DFT results

amorphous TiO₂ with 4.1 OH/nm², reaction MoO2Br2 → MoO2Br* + Br*, 1.46 nm² cell by r2SCAN+rVV10 (remark: not checked against measurements; one patch of a glass that a learned potential made) → reaction energy to the adsorbed products, relative to the separated reactants -1.14 eV
monoclinic (P21/c) HfO2 with Mn on 9.38% of the cation sites and compensating vacancies on 4.69% of the O sites, stress-free, one quasi-random Hf29Mn3O61 cell by HSE06 (remark: not checked against measurements) → computed energy band gap (counting any defect levels) 3.45 eV
the reaction Co(CH2CHCH2)(CO)3(g) + 2 SiH4(g) → CoSi2(s) + 3/4 CH3CHCH2(g) + 3/8 C2H4(g) + 3 CO(g) + 7/2 H2(g) by ωB97M-V with measured sublimation enthalpies and rev-vdW-DF2's formation energy of the solid (remark: this method missed its lab check) → reaction enthalpy at 298 K -1.99 eV
H-terminated Ge(111) with one H per top-layer Ge atom, 1.25 nm² cell by HSE06//r2SCAN+rVV10 → E_VBM − E_vac of the slab -4.70 eV, conduction band edge position of the slab vs. vacuum -3.52 eV
bare Pt(111) slab, one impact of a neutral 6.8 eV Xe atom, incident at 30° from the normal, on a line that passes 1.76 Å from Pt at the top and 1.02 Å from Pt at the top, slab at 0 K, depths below the host's highest atom, negative above it by r2SCAN molecular dynamics (remark: one trajectory, not a mean) → E_kin of the slab at 113.7 fs 1.29 eV, E_kin of the slab at 149.7 fs 1.93 eV, E_kin of the slab at 215.7 fs 1.44 eV, E_kin of the slab at 245.7 fs 1.16 eV, E_kin of the slab at 275.7 fs 1.19 eV, E_kin of the slab at 335.7 fs 1.97 eV
gaseous ZnCl(NiPr2)⁻, doublet, anion of: chloro(diisopropylamido)zinc by ωB97X-D3(BJ) → Zn–Cl separation 2.313 Å, Zn–N separation 1.941 Å, Cl–Zn–N angle 117 deg
hydroxylated monoclinic ZrO2(-111), with 2.3 terminal OH, 2.3 bridging OH and 2.3 H2O per nm², etch step *Zr + *OH + HBr(g) → *Zr-Br + H2O(g) (HBr turning OH into H2O), 1.33 nm² cell by RPBE//r2SCAN+rVV10 (remark: not checked against measurements) → overall reaction energy (isolated reactants to isolated products) -0.54 eV, E(adsorbed products) − E(separated reactants) -0.94 eV, E_des of the gaseous product 0.40 eV
amorphous oxide with a metal composition of In:Ga:Zn = 1:3:6, Ga atom (neighbours O at 1.82, 1.83 and 1.91 Å; H at 1.60 Å; nearest metal Zn at 2.97 Å; 1.6 Å from the defect) at interstitial H (charge -1; as H on metal; nearest metals Ga at 1.6 Å, Zn at 2.0 Å, Zn at 2.1 Å, Zn at 3.2 Å and Zn at 3.3 Å) by r2SCAN ΔSCF (remark: not checked against measurements; a learned potential made the glass; usually not the lowest form at this charge; without the cell's charged background, about 0.2 eV higher per unit of positive charge) → ΔEB(Ga 2p) with respect to the pristine-film Ga average -0.14 eV